Calculated properties

At the GGA-PBEsol level, KLaO2 in P63/mmc shows a static ε_r of 18.